Calculated properties

Q: What does PBEsol give for TiPd₅P (P4/mmm) (remark: without LO-TO splitting)?
A: The top optical phonon is 337 cm⁻¹.